1L HfSe2/TaC(100)
functional: r²SCAN+rVV10
unrelaxed work of separation: 0.960 J/m²
spacing: 2.837 Å
work function of the contact: 3.682 eV
change of vacuum level on adding the sheet: 1.125 eV

OsAs2(010) grown on Ca2Al2O5(110)
functional: r²SCAN+rVV10
work of separation: 0.68 J/m²
shortest distance across: 1.80 Å
interface dipole: 1.33 eV

monolayer ZrS3 on Re(0001)
functional: r²SCAN+rVV10 with HSE06 band edges
remark: the sheet didn't stay whole; this method failed a lab check: a barrier's change between two contacts, against spectra
electron barrier: 0.094 eV
hole barrier: 1.929 eV

Pm-3n Mo3Ga(110) on I-42d AgGaTe2(110)
functional: r²SCAN+rVV10
shortest distance across: 2.58 Å
interface dipole: -0.65 eV

amorphous Hf0.7Zn0.3O1.7 on a 4H-SiC substrate
functional: r²SCAN with hybrid band edges
remark: a learned potential made the glass; this method failed a lab check: barrier for electrons
electron barrier: 0.491 eV

SiC2N4(110) grown on Cu3VS4(110)
functional: r²SCAN+rVV10
work of separation: 0.14 J/m²
shortest distance across: 1.90 Å
interface dipole: 0.14 eV

cubic SrZrO3(100) covered by Bi2Se3(0001)
functional: r²SCAN+rVV10 with HSE06 band edges
valence offset (film less substrate): 0.38 eV

amorphous Ba0.8Si0.2O1.2 on a GaN substrate
functional: dielectric-dependent PBE0
remark: a learned potential made the glass
calculated insulator gap: 4.909 eV

Pd20Te7(01-12) grown on orthorhombic BaTiO3(100)
functional: r²SCAN+rVV10
remark: this method failed a lab check: work of separation
work of separation: 0.99 J/m²

amorphous B0.8Ti0.2O1.16N0.29 on a GaN substrate
functional: DFT (r2SCAN)
remark: a learned potential made the glass
insulator density: 2.036 g/cm³
insulator's optical permittivity: 2.751

ZnGeP2(100) covered by AlP(100), coincidence cell 3
functional: r²SCAN+rVV10 with dielectric-dependent hybrid r²SCAN band edges
remark: not checked against measurements
valence offset (film less substrate): -0.81 eV
conduction offset (film less substrate): -0.14 eV

boron replacing silicon at the interface between WSi2(110) and Si(111), areal density 0.49 × 10¹⁴ cm⁻²
functional: DFT (r2SCAN)
remark: the contact is strongly strained; the reference site may not be converged; an idealized interface; this method failed its lab check
segregation energy (from the interior of Si): -1.20 eV
segregation energy (from the interior of WSi2): -1.62 eV